Calculated properties

scalar-relativistic CCSD(T) run on an isolated pair of neutral Cd and Re atoms, lowest electronic state found, relative to the separate atoms (remark: not checked against measurements; lacks spin-orbit coupling, which matters here; less sure, as one determinant describes the pair poorly) finished: E_int at R = 2.4 Å = 1.155 eV
scalar-relativistic PBE0 run on phosphorus–silver neutral-atom pair in isolation, lowest electronic state found, relative to the separate atoms (remark: not checked against measurements) finished: E_int at R = 2 Å = -0.961 eV, E_int at R = 2.2 Å = -1.617 eV
scalar-relativistic ωB97M-V run on fluorine–titanium neutral-atom pair in isolation, lowest electronic state found, relative to the separate atoms (remark: not checked against measurements) finished: E_int at R = 0.125 Å = 9890.1 eV, E_int at R = 0.15 Å = 7225.2 eV, E_int at R = 0.2 Å = 4167.5 eV, E_int at R = 0.25 Å = 2593.6 eV, E_int at R = 0.3 Å = 1723.4 eV, E_int at R = 0.35 Å = 1210.8 eV
scalar-relativistic MP2 run on sulfur–lutetium neutral-atom pair in isolation, lowest electronic state found, relative to the separate atoms (remark: not checked against measurements) finished: E_int at R = 1 Å = 119.7 eV, E_int at R = 1.3 Å = 30.57 eV, E_int at R = 1.4 Å = 18.99 eV, E_int at R = 1.5 Å = 10.91 eV, E_int at R = 1.6 Å = 4.984 eV, E_int at R = 1.8 Å = -1.769 eV
scalar-relativistic CCSD(T) run on aluminum–scandium neutral-atom pair in isolation, lowest electronic state found, relative to the separate atoms (remark: not checked against measurements) finished: E_int at R = 0.15 Å = 9681.0 eV, E_int at R = 0.2 Å = 5547.7 eV, E_int at R = 0.25 Å = 3492.1 eV, E_int at R = 0.3 Å = 2381.8 eV, E_int at R = 0.35 Å = 1699.1 eV, E_int at R = 0.4 Å = 1195.7 eV
scalar-relativistic Hartree-Fock run on molybdenum–xenon neutral-atom pair in isolation, lowest electronic state found, relative to the separate atoms (remark: not checked against measurements) finished: E_int at R = 0.35 Å = 8676.2 eV, E_int at R = 0.4 Å = 5980.8 eV, E_int at R = 0.45 Å = 4315.2 eV, E_int at R = 0.5 Å = 3217.5 eV, E_int at R = 0.6 Å = 1856.0 eV, E_int at R = 0.7 Å = 1083.1 eV
scalar-relativistic Hartree-Fock run on molybdenum–cadmium neutral-atom pair in isolation, lowest electronic state found, relative to the separate atoms (remark: not checked against measurements) finished: E_int at R = 1.4 Å = 48.06 eV, E_int at R = 1.5 Å = 34.03 eV, E_int at R = 1.6 Å = 24.15 eV, E_int at R = 1.8 Å = 12.00 eV, E_int at R = 2 Å = 6.039 eV, E_int at R = 2.2 Å = 3.026 eV
scalar-relativistic ωB97M-V run on magnesium–iron neutral-atom pair in isolation, lowest electronic state found, relative to the separate atoms (remark: not checked against measurements) finished: E_int at R = 1 Å = 57.09 eV, E_int at R = 1.1 Å = 36.46 eV, E_int at R = 1.2 Å = 23.92 eV, E_int at R = 1.3 Å = 16.16 eV, E_int at R = 1.4 Å = 11.26 eV, E_int at R = 1.5 Å = 8.001 eV
scalar-relativistic PBE0 run on oxygen–krypton neutral-atom pair in isolation, lowest electronic state found, relative to the separate atoms (remark: not checked against measurements) finished: E_int at R = 2.8 Å = 0.027 eV
scalar-relativistic r²SCAN run on aluminum–strontium neutral-atom pair in isolation, lowest electronic state found, relative to the separate atoms (remark: not checked against measurements) finished: E_int at R = 1.1 Å = 75.23 eV, E_int at R = 1.2 Å = 52.28 eV, E_int at R = 1.3 Å = 36.07 eV, E_int at R = 1.4 Å = 25.04 eV, E_int at R = 1.5 Å = 17.57 eV, E_int at R = 1.6 Å = 12.51 eV
scalar-relativistic ωB97M-V run on an isolated pair of neutral Sc and Ru atoms, lowest electronic state found, relative to the separate atoms (remark: not checked against measurements) finished: E_int at R = 1.2 Å = 34.15 eV, E_int at R = 1.3 Å = 18.19 eV, E_int at R = 1.4 Å = 8.429 eV, E_int at R = 1.5 Å = 2.720 eV, E_int at R = 1.6 Å = -0.399 eV, E_int at R = 1.8 Å = -2.547 eV
scalar-relativistic LDA run on nitrogen–nickel neutral-atom pair in isolation, lowest electronic state found, relative to the separate atoms (remark: not checked against measurements) finished: E_int at R = 0.4 Å = 782.6 eV, E_int at R = 0.45 Å = 552.4 eV, E_int at R = 0.5 Å = 386.9 eV, E_int at R = 0.6 Å = 195.1 eV, E_int at R = 0.7 Å = 103.1 eV, E_int at R = 0.8 Å = 56.43 eV
scalar-relativistic Hartree-Fock run on antimony–rhenium neutral-atom pair in isolation, lowest electronic state found, relative to the separate atoms (remark: not checked against measurements) finished: E_int at R = 0.4 Å = 8351.8 eV, E_int at R = 0.45 Å = 5780.2 eV, E_int at R = 0.5 Å = 4133.2 eV, E_int at R = 0.6 Å = 2269.4 eV, E_int at R = 0.7 Å = 1303.9 eV, E_int at R = 0.8 Å = 771.4 eV
scalar-relativistic PBE0 run on chlorine–iodine neutral-atom pair in isolation, lowest electronic state found, relative to the separate atoms (remark: not checked against measurements) finished: E_int at R = 0.25 Å = 9363.5 eV, E_int at R = 0.3 Å = 6233.8 eV, E_int at R = 0.35 Å = 4211.4 eV, E_int at R = 0.4 Å = 2957.1 eV, E_int at R = 0.45 Å = 2151.7 eV, E_int at R = 0.5 Å = 1616.1 eV
scalar-relativistic CCSD(T) run on an isolated pair of neutral K and Xe atoms, lowest electronic state found, relative to the separate atoms (remark: not checked against measurements) finished: E_int at R = 2.6 Å = 1.414 eV, E_int at R = 2.8 Å = 0.753 eV, E_int at R = 3 Å = 0.407 eV, E_int at R = 3.25 Å = 0.198 eV, E_int at R = 3.5 Å = 0.103 eV, E_int at R = 3.75 Å = 0.056 eV
scalar-relativistic ωB97M-V run on calcium–rubidium neutral-atom pair in isolation, lowest electronic state found, relative to the separate atoms (remark: not checked against measurements) finished: E_int at R = 0.25 Å = 8042.7 eV, E_int at R = 0.3 Å = 5269.2 eV, E_int at R = 0.35 Å = 3665.6 eV, E_int at R = 0.4 Å = 2597.9 eV, E_int at R = 0.45 Å = 1835.6 eV, E_int at R = 0.5 Å = 1336.5 eV
scalar-relativistic CCSD(T) run on tellurium–lead neutral-atom pair in isolation, lowest electronic state found, relative to the separate atoms (remark: not checked against measurements) finished: E_int at R = 1 Å = 376.9 eV, E_int at R = 1.1 Å = 240.6 eV
scalar-relativistic CCSD(T) run on sulfur–osmium neutral-atom pair in isolation, lowest electronic state found, relative to the separate atoms (remark: not checked against measurements; lacks spin-orbit coupling, which matters here) finished: E_int at R = 1.6 Å = 1.737 eV, E_int at R = 1.8 Å = -2.609 eV, E_int at R = 2 Å = -3.994 eV
scalar-relativistic ωB97M-V run on zirconium–mercury neutral-atom pair in isolation, lowest electronic state found, relative to the separate atoms (remark: not checked against measurements) finished: E_int at R = 1.4 Å = 50.17 eV, E_int at R = 1.5 Å = 34.28 eV, E_int at R = 1.6 Å = 23.54 eV, E_int at R = 1.8 Å = 11.19 eV, E_int at R = 2 Å = 5.209 eV, E_int at R = 2.2 Å = 2.281 eV
scalar-relativistic LDA run on zirconium–osmium neutral-atom pair in isolation, lowest electronic state found, relative to the separate atoms (remark: not checked against measurements; lacks spin-orbit coupling, which matters here) finished: E_int at R = 1.8 Å = -7.111 eV, E_int at R = 2 Å = -8.652 eV
scalar-relativistic CCSD(T) run on silicon–zinc neutral-atom pair in isolation, lowest electronic state found, relative to the separate atoms (remark: not checked against measurements) finished: E_int at R = 0.5 Å = 820.0 eV, E_int at R = 0.6 Å = 480.8 eV, E_int at R = 0.7 Å = 278.9 eV, E_int at R = 0.8 Å = 161.8 eV, E_int at R = 0.9 Å = 97.55 eV, E_int at R = 1 Å = 61.57 eV
scalar-relativistic Hartree-Fock run on tellurium–bismuth neutral-atom pair in isolation, lowest electronic state found, relative to the separate atoms (remark: not checked against measurements) finished: E_int at R = 0.4 Å = 9224.7 eV, E_int at R = 0.45 Å = 6503.0 eV, E_int at R = 0.5 Å = 4747.6 eV, E_int at R = 0.6 Å = 2691.3 eV, E_int at R = 0.7 Å = 1580.3 eV, E_int at R = 0.8 Å = 972.0 eV
scalar-relativistic LDA run on fluorine–selenium neutral-atom pair in isolation, lowest electronic state found, relative to the separate atoms (remark: not checked against measurements) finished: E_int at R = 0.45 Å = 841.6 eV, E_int at R = 0.5 Å = 618.5 eV, E_int at R = 0.6 Å = 356.0 eV, E_int at R = 0.7 Å = 212.1 eV, E_int at R = 0.8 Å = 122.7 eV, E_int at R = 0.9 Å = 68.59 eV
scalar-relativistic ωB97M-V run on an isolated pair of neutral Ar and W atoms, lowest electronic state found, relative to the separate atoms (remark: not checked against measurements) finished: E_int at R = 0.3 Å = 7718.3 eV, E_int at R = 0.35 Å = 5158.5 eV, E_int at R = 0.4 Å = 3561.2 eV, E_int at R = 0.45 Å = 2502.3 eV, E_int at R = 0.5 Å = 1794.5 eV, E_int at R = 0.6 Å = 990.5 eV
scalar-relativistic MP2 run on lanthanum–bismuth neutral-atom pair in isolation, lowest electronic state found, relative to the separate atoms (remark: not checked against measurements; lacks spin-orbit coupling, which matters here) finished: E_int at R = 1.2 Å = 178.6 eV, E_int at R = 1.3 Å = 123.3 eV, E_int at R = 1.4 Å = 86.16 eV, E_int at R = 1.5 Å = 60.42 eV, E_int at R = 1.6 Å = 42.20 eV, E_int at R = 1.8 Å = 19.87 eV
scalar-relativistic MP2 run on an isolated pair of neutral B and La atoms, lowest electronic state found, relative to the separate atoms (remark: not checked against measurements; less sure, as one determinant describes the pair poorly) finished: E_int at R = 0.5 Å = 603.1 eV
scalar-relativistic ωB97M-V run on zinc–krypton neutral-atom pair in isolation, lowest electronic state found, relative to the separate atoms (remark: not checked against measurements) finished: E_int at R = 1.2 Å = 52.32 eV, E_int at R = 1.3 Å = 35.38 eV, E_int at R = 1.4 Å = 24.17 eV, E_int at R = 1.5 Å = 16.70 eV, E_int at R = 1.6 Å = 11.69 eV, E_int at R = 1.8 Å = 5.996 eV
scalar-relativistic Hartree-Fock run on an isolated pair of neutral Ar and Xe atoms, lowest electronic state found, relative to the separate atoms (remark: the same calculation in r2SCAN missed its lab check on noble gases' repulsion below 80 eV) finished: E_int at R = 1.2 Å = 98.97 eV, E_int at R = 1.3 Å = 71.10 eV, E_int at R = 1.4 Å = 51.60 eV, E_int at R = 1.5 Å = 38.44 eV, E_int at R = 1.6 Å = 29.27 eV, E_int at R = 1.8 Å = 17.30 eV
scalar-relativistic MP2 run on silicon–calcium neutral-atom pair in isolation, lowest electronic state found, relative to the separate atoms (remark: not checked against measurements) finished: E_int at R = 0.45 Å = 896.8 eV, E_int at R = 0.5 Å = 667.2 eV, E_int at R = 0.6 Å = 399.4 eV, E_int at R = 0.7 Å = 261.1 eV, E_int at R = 0.8 Å = 180.9 eV, E_int at R = 0.9 Å = 123.4 eV
scalar-relativistic MP2 run on Ni–Ni pair (neutral atoms, isolated), lowest electronic state found, relative to the separate atoms (remark: not checked against measurements) finished: E_int at R = 0.25 Å = 8307.1 eV, E_int at R = 0.3 Å = 5374.3 eV, E_int at R = 0.35 Å = 3672.8 eV, E_int at R = 0.4 Å = 2527.1 eV, E_int at R = 0.45 Å = 1724.0 eV, E_int at R = 0.5 Å = 1201.7 eV
scalar-relativistic PBE0 run on manganese–indium neutral-atom pair in isolation, lowest electronic state found, relative to the separate atoms (remark: not checked against measurements) finished: E_int at R = 0.7 Å = 595.3 eV, E_int at R = 0.8 Å = 359.6 eV, E_int at R = 0.9 Å = 230.2 eV, E_int at R = 1 Å = 151.9 eV, E_int at R = 1.1 Å = 101.0 eV, E_int at R = 1.2 Å = 68.13 eV
scalar-relativistic CCSD(T) run on manganese–mercury neutral-atom pair in isolation, lowest electronic state found, relative to the separate atoms (remark: not checked against measurements) finished: E_int at R = 0.3 Å = 10978.7 eV, E_int at R = 0.35 Å = 7274.4 eV, E_int at R = 0.8 Å = 447.1 eV, E_int at R = 0.9 Å = 273.8 eV, E_int at R = 1 Å = 174.2 eV, E_int at R = 1.1 Å = 114.5 eV